Computed values

compound	system	method	remark	surface energy (mean of both faces) [J/m²]	energy relative to the bulk monoclinic (P21/c) phase [meV per cation]	magnitude of the difference between its faces' vacuum levels [eV]
freestanding HfO2 membrane with (100) faces and 5 cation layers, derived from the tetragonal P42/nmc polymorph	3.6 x 3.6 x 5.2 Å reference cell for hkl, uncovered surfaces	r2SCAN on r2SCAN+rVV10 geometries	not checked against measurements; it may have no barrier to the lower form; only metastable	1.73	941.8	0.00